First-principles data

Crystal, Symmetry, Case, measured, Theory, Result
BaClN2Sr, "P-1, no. 2", -, -, PET-OMAD-S (machine-learned potential), bulk modulus 42 GPa
HgZnCdSe3 (mercury zinc cadmium selenide), "Cc, no. 9", -, -, r²SCAN, average volume per atom 27 A^3/atom
Hf-V-Pt compound Hf2V3Pt, "R-3m, no. 166", -, -, MS0, density of states within about 0.2 eV of the Fermi energy 0.785 states/eV per atom
SiBr3, R-3, -, -, HSE06+D3, "calculated direct gap E_g,dir 5.365 eV"
SiO2, C2221, at 4 GPa, "SiO2 (amorphous) at ambient pressure: transverse speed of sound = 3.76 km/s; SiO2 (amorphous, fused quartz) at ambient pressure: longitudinal speed of sound = 5.96 km/s (isotropic glass); SiO2 (amorphous, vitreous) at ambient pressure: shear modulus = 31 GPa (298 K), Young's modulus = 73 GPa (298 K), Poisson's ratio = 0.17 (298 K)", r²SCAN, modulus of rigidity (Hill average) 22.14 GPa; VRH Young's modulus 56.37 GPa; polycrystalline Poisson's ratio ν (Hill average) 0.273; aggregate compressional wave velocity V_P 5.249 km s⁻¹; S-wave velocity of the polycrystalline material 2.934 km s⁻¹
ordered In0.5Ga0.5SeI, "Cm, no. 8", -1.5% biaxial strain in the (010) plane, -, r²SCAN+D3(BJ), lattice parameter a 15.11 Å; lattice parameter b 4.049 Å; length of lattice vector c 7.208 Å; volumetric mass density 5.051 g/cm^3; average nearest-neighbor distance 2.541 Å; minimum first-shell coordination distance d_min of In 2.615 Å
ZrNbAs2 (zirconium niobium arsenide), "P6_3mc, no. 186", -, -, PBEsol, bulk modulus 144 GPa
MgZn2O3 (magnesium zinc oxide), "P-4m2, no. 115", -, -, r²SCAN+D3(BJ), average volume per atom 12 A^3/atom
CGe3PbSi2Sn, "Cm, no. 8", -, -, HSE06, density of states within about 0.4 eV of the Fermi energy 0.065 states/eV per atom; ΔE_mix vs. Cm Sn2Si2CGe3 and Cm Pb2Si2CGe3 17.46 meV atom⁻¹
ordered In0.2Ga0.2Al0.6N, "R3m, no. 160", -, -, LDA, E_f -1.2 eV atom⁻¹
GdLuCo2Si2 (gadolinium lutetium cobalt silicide), "Imma, no. 74", -, -, PBEsol, average volume per atom 16 A^3/atom
ScPt2Zn, P4/mmm, -, -, PBEsol+SOC, calculated energy gap 0.0 eV